DFT results

CdZnSSe in P3m1, (11-20) surface plane, 4.0 Å thick film by DFT-PBEsol => electron affinity (EA) 3.56 eV